Simulation summary

Zr2MoN3 (space group P-3m1, no. 164), [0001] axis strained uniaxially by -1.6% | PBEsol | mean ε_trans 0.611 %